Calculated properties

the gas-phase dissociation AlH(SH)⁺ → AlH⁺ + SH
functional: ωB97M-V//ωB97X-D3(BJ)
remark: not checked against measurements
ΔE of dissociation at 0 K: 3.68 eV